DFT results

compound, case, method, remark, quadrupole coupling C_Q of ¹⁷O [MHz]
amorphous InGaZnO4 with a low mass density of 5.53 g cm⁻³, "O atom (bonded to 2 Ga and 1 Zn; 2.89 Å from the defect) at an O vacancy holding one H (charge +1; as H on metal; the missing O was bonded to 1 Ga and 2 Zn; nearest metals Ga at 1.7 Å, Zn at 1.8 Å, Zn at 2.4 Å, Zn at 3.3 Å and Zn at 3.4 Å)", LAK on r2SCAN geometries, such values missed their lab check; a learned potential made the glass, 4.92